Simulation summary

We ran EAM (force field) on Pt7Ag5 (P2/m, No. 10) (remark: without LO-TO splitting) and found that its highest zone-center phonon is 195 cm-1.

When Co2Ni2InSb (P-6m2) is calculated with PBEsol (remark: not the ground state; without LO-TO splitting), the highest zone-center phonon is 261 cm-1.

When In2TiF6 (C2/m) is calculated with PBEsol (remark: without LO-TO splitting), the highest zone-center phonon is 574 cm-1.

When PtCu6 (R-3, No. 148) is calculated with PET-OMAD-S (machine-learned potential) (remark: without LO-TO splitting), the highest zone-center phonon is 228 cm-1.

When IrAgGe2 (Pmn21, No. 31) is calculated with MACE-MPA-0 (machine-learned potential) (remark: without LO-TO splitting), the highest zone-center phonon is 216 cm-1.

We ran PBEsol on V4Fe5Al (P4/mmm, No. 123) (remark: without LO-TO splitting) and found that its highest zone-center phonon is 390 cm-1.

We ran PET-OMat-S (machine-learned potential) on Ta2Rh2In (I4/mmm, No. 139) (remark: without LO-TO splitting) and found that its highest zone-center phonon is 178 cm-1.

When MnSnSb2O8 (Cmmm) is calculated with PET-OMat-S (machine-learned potential) (remark: not the ground state; without LO-TO splitting), the highest zone-center phonon is 702 cm-1.

We ran MACE-MPA-0 (machine-learned potential) on BaPdInSn2 (I4mm, No. 107) (remark: without LO-TO splitting) and found that its highest zone-center phonon is 152 cm-1.

We ran PET-OMAD-S (machine-learned potential) on TaWMo3 (Cm) (remark: without LO-TO splitting) and found that its highest zone-center phonon is 236 cm-1.

When ScTi2N3 (Immm, No. 71) is calculated with PBEsol (remark: without LO-TO splitting), the highest zone-center phonon is 617 cm-1.

We ran PET-OMAD-S (machine-learned potential) on Sc2PdAg (Fm-3m, No. 225) (remark: without LO-TO splitting) and found that its highest zone-center phonon is 234 cm-1.

When InGeGaTe3 (P3m1, No. 156) is calculated with PBEsol (remark: without LO-TO splitting), the highest zone-center phonon is 140 cm-1.

We ran PBEsol on Sr4CaO5 (I4/m, No. 87) (remark: without LO-TO splitting) and found that its highest zone-center phonon is 369 cm-1.

We ran PBEsol on RbO4Br (Pnma, No. 62) (remark: without LO-TO splitting) and found that its highest zone-center phonon is 908 cm-1.

When InAl3P2Sb2 (P3m1) is calculated with PBEsol (remark: without LO-TO splitting), the highest zone-center phonon is 423 cm-1.

We ran PBEsol on Ru3Co2Ni2 (Cm, No. 8) (remark: without LO-TO splitting) and found that its highest zone-center phonon is 271 cm-1.

We ran PBEsol on Mn4AlSnC2 (P-6m2, No. 187) (remark: not the ground state; without LO-TO splitting) and found that its highest zone-center phonon is 629 cm-1.

When Hg2Zn3Se3Te2 (R3m, No. 160) is calculated with MACE-MPA-0 (machine-learned potential) (remark: without LO-TO splitting), the highest zone-center phonon is 196 cm-1.

We ran MACE-MPA-0 (machine-learned potential) on CdZn4O5 (I-4, No. 82) (remark: without LO-TO splitting) and found that its highest zone-center phonon is 481 cm-1.

We ran MACE-MPA-0 (machine-learned potential) on Rh3CuGa4 (I4/mmm, No. 139) (remark: doubtful: it relaxed to a cell whose proportions differ from the given one's by over 8%; without LO-TO splitting) and found that its highest zone-center phonon is 198 cm-1.

When V2WFe (Fm-3m, No. 225) is calculated with SG4 (remark: without LO-TO splitting), the highest zone-center phonon is 277 cm-1.

We ran PET-OMAD-S (machine-learned potential) on Sc2Ru3In (Cmmm, No. 65) (remark: without LO-TO splitting) and found that its highest zone-center phonon is 252 cm-1.

When scandium(III) telluride (Sc2Te3) (R-3, No. 148) is calculated with PBEsol (remark: without LO-TO splitting), the highest zone-center phonon is 277 cm-1.